r²SCAN predicts that an As dangling bond backed by one each of As, Ga and In, with an O atom added, near the interface of Al2O3 on As-terminated In0.5Ga0.5As(001) (at a depth of 0.9 Å in In0.5Ga0.5As, measured from interface 1 between its upper As-terminated (001) face and Al2O3) (remark: one site in one model; shallow levels aren't counted; a lower structure may be missing; the passivant also bonds to other atoms) has a stable charge across the gap of In0.5Ga0.5As of -1 e.